Simulation summary

formula  symmetry  system  theory  remark  result
Si(SiH3)2F-SiH3 + CH3CO3H reaction (aqueous Si-Si oxidation, cluster model of Si)  -  reactants plus 3 explicit H2O, etchant conc. 1 M, multistep oxidative route  r2SCAN-D4/SMD//B3LYP-D4  this method missed its lab check  overall free-energy barrier ΔG‡ (25 °C, largest climb from the reactants or any earlier minimum) 38.3 kJ mol⁻¹; log10 of the Eyring rate constant per bond (s⁻¹) at 25 °C and 1 M etchant 6.1
thermal ALD, film: CoSi2, starting surface: CoSi2(111), Si-terminated, pulse sequence: CoCl2, SiH3N(CH3)2  -  doses: 10 Pa for 2 s then 100 Pa for 10 s, with 5 s purges  a mean-field microkinetic model on optB88-vdW//rev-vdW-DF2 (worse than guessing on published processes)  this model missed its lab check; growth from the precursor alone may be false; some by-products' volatility is assumed; saturation is unsure, as dense layers rebuild the surface; self-limited growth, off the film's composition, with solid C favoured  net areal density of Co atoms added per cycle at 200 °C 0.91 atoms/nm²; net areal density of Si atoms added per cycle at 200 °C 0.48 atoms/nm²
α-quartz silica  P3221, #154  magnesium–carbon complex (Mg_Si–C_O), charge 0, spin 1, about C1 symmetry, nucleus: O with 2 Si at 1.62 Å, 2.97 Å from the atom with the most spin  r2SCAN on HSE06 geometries  the ground state is unsure  electric quadrupole interaction constant eQV_zz/h of O-17 -5.72 MHz; atomic spin population (Voronoi partitioning) 0.016 electrons
uncovered W(100) substrate  -  one impact of a neutral 25 eV He atom, incident along the normal, on a line that passes 1.65 Å from W at the top and 1.80 Å from W at the top, slab at 0 K, at the moment of the greatest force on the projectile  r2SCAN molecular dynamics  one trajectory, not a mean  force F exerted on the projectile 77.4 eV/Å; d(projectile–nearest W) 1.05 Å; projectile depth below the topmost host atom (negative if above) 0.65 Å; projectile kinetic energy 3.08 eV